PBEsol run on tetragonal CoCuAgAl3 in #139 finished: lowest Γ-point phonon frequency excluding acoustic modes (imaginary reported as negative) = 77.85 cm^-1
r2SCAN run on Cd2Zn3Se3Te2 in R3m, at 1 GPa finished: directionally averaged hole effective mass (harmonic mean) = 0.287 m_0
HSE06 run on trigonal BaLuP2O8 in #164, pressure: 8 GPa finished: theoretical bandgap = 0.0 eV
rSCAN run on SrCaPt4Sb4 in P4mm, +4.5% biaxial strain in the (001) plane (remark: doubtful) finished: average DOS within approximately ±0.2 eV of the Fermi level = 0.503 states/eV per atom